Mo(110) with a terrace O coverage of 0.9 nm⁻², etch step *MoO + *O → MoO2(g) (the Mo is an adatom, and takes O from the terrace), surface unit cell of 1.12 nm² by rev-vdW-DF2//r2SCAN+rVV10 (remark: not checked against measurements; other bonds change too; the open-shell product is less sure) -> negative of the adsorption energy of the gaseous product in its most stable adsorbed form found 6.35 eV
ZnO, Au atom occupying a Zn lattice site by DD-RSH-CAM (remark: this method missed its lab check on levels) -> emission FWHM at room temperature for electron capture in charge state +1 0.51 eV
4H-SiC, Cl atom occupying a C lattice site next to a vacant C site, most stable geometry for each charge state by HSE (remark: not checked against measurements) -> hydrostatic strain-induced shift in formation energy for charge state q = +2 at ΔV/V = -1.5%, with E$_F$ at the valence band maximum 166 meV, hydrostatic strain-induced shift in formation energy for charge state q = +2 at ΔV/V = +1.5%, with E$_F$ at the valence band maximum -174 meV, strain-induced shift in formation energy under -2% in-plane biaxial strain on (001), q = +2, E$_F$ = E$_{VBM}$ 468 meV, strain-induced shift in formation energy under +2% in-plane biaxial strain on (001), q = +2, E$_F$ = E$_{VBM}$ -291 meV, ΔE$_{form}$ (-1% strain, uniaxial stress ∥ [100], q = +2, E$_F$ at VBM, most stable orientation) 74 meV, ΔE$_{form}$ (+1% strain, uniaxial stress ∥ [100], q = +2, E$_F$ at VBM, most stable orientation) -129 meV
O dangling bond (backed by one Si) with added H near the interface of SiO2 on Si(001), 4.0 Å into the a-SiO$_2$ from interface 1 by HSE (remark: one site in one model; a lower structure may be missing; this method missed its lab check) -> H binding energy with respect to the isolated atom, Fermi energy at the valence-band edge of Si (positive if binding is favourable) 4.64 eV, H detachment energy to a free atom (electron chemical potential at Si midgap, positive if bound) 4.08 eV, hydrogen binding energy referenced to the free atom for a Fermi level at the silicon conduction band edge (positive when bound) 3.51 eV
monoclinic HfO$_2$, vacant O site next to a vacant O site, charge +1, spin 1/2, on the O site with 4 Hf at a mean 2.20 Å and the O site with 3 Hf at a mean 2.08 Å, about C1 symmetry, nucleus: O with 4 Hf at 2.16 to 2.27 Å, 6.05 Å from the atom with the most spin by PBEsol on HSE06 geometries -> ¹⁷O A$_{iso}$ -9.70 MHz, ¹⁷O anisotropic HFCC A$_{aniso}$ (A∥ = A$_{iso}$ + 2A_aniso) -1.26 MHz, ¹⁷O quadrupole coupling constant -0.94 MHz, net spin within the atom's Voronoi cell 0.009 electrons
C15 TaV2 in Fd-3m, r2SCAN structure by LAK + Boltzmann transport with a constant relaxation time (remark: the same calculation in r2SCAN missed its lab check on Hall coefficients for a constant mean free path) -> ordinary R$_H$ at 295 K (low-field limit, negative if electron-like) 2.72 ×10⁻¹⁰ m³/C
amorphous In-Ga-Zn oxide (In:Ga:Zn = 4:2:3), In atom (bonded to 6 O; 3.09 Å from the defect) at interstitial H (charge +1; as a hydroxyl; nearest metals Ga at 2.3 Å, Zn at 2.4 Å, Ga at 2.8 Å, In at 3.1 Å and Zn at 3.2 Å) by LAK on r2SCAN geometries (remark: such values missed their lab check, which had only other elements; a learned potential made the glass) -> ¹¹⁵In nuclear quadrupole coupling constant (C_Q) -143 MHz
reactant complex of the gas-phase reaction MoO2Br2 + B(OH)(OSiH3)2 → MoO2(OB(OSiH3)2)Br + HBr, singlet; second reactant: a molecular model of boron's hydroxyl; surface modeled: silica by ωB97X-D3(BJ) -> d(H–Br) for the bond formed by the reaction 2.72 Å, MBO of the H–Br bond that forms in the reaction 0.00